According to DFT-PBEsol, TiHf2TaSi4 [Pmmm] has an a of 3.706 Å, a unit-cell edge length b of 4.537 Å, a cell parameter along the c axis of 7.552 Å, a D_calc of 9.130 g/cc and a ⟨dNN⟩ of 2.618 Å. According to DFT-PBE, ordered Hf₀.₅Ti₀.₅Si [Pmn2₁] ((001) in-plane biaxial strain of -1.5%) has an a of 3.660 Å, a unit-cell edge length b of 6.614 Å, a cell parameter along the c axis of 5.185 Å, a D_calc of 7.475 g/cc, a ⟨dNN⟩ of 2.515 Å and a min. Ti–1NN distance of 2.552 Å.